Calculated properties

[LDA] SnBiSbTe4 [C2/m], neutral Te-on-Sn antisite, 42-atom cell, from the pure elements (remark: doubtful: it includes the strain energy of another functional's geometry): defect formation energy = 1.13 eV
[revPBE+D3] MgSe6Zn5 [Pmm2], neutral vacancy on the Zn sublattice (V_{Zn}) (site 1 of 3), 24-atom simulation cell, with respect to the elemental phases (remark: doubtful: it includes the strain energy of another functional's geometry): defect formation energy = 3.55 eV
[rSCAN] HfPtSi [F-43m], neutral vacancy on the Si sublattice (V_{Si}), 24-atom simulation cell, with respect to the elemental phases (remark: doubtful: it includes the strain energy of another functional's geometry): defect formation energy = 3.70 eV
[MS2] CaCH2O3Cl [C2/m], neutral Li interstitial defect (Li_{i}), 32-atom simulation cell, with respect to the elemental phases (remark: doubtful: it includes the strain energy of another functional's geometry): defect formation energy = -0.40 eV